{"compound": "Fe3VSb2(PO4)6", "space_group": "P1", "method": "r2SCAN+U", "net magnetization [μ_B/atom]": 0.08}
{"compound": "Ag3Au8In", "space_group": "P2/m", "method": "r²SCAN", "unscreened Drude plasma energy [eV]": 7.52, "minimum unscreened plasma energy over polarizations [eV]": 7.08, "negative of the ratio of the real to the imaginary part of the permittivity at 633 nm": 3.1, "α_s (opaque sample) [%]": 19, "T_vis of a 10 nm film [%]": 52, "width of the hyperbolic region [eV]": 0.00}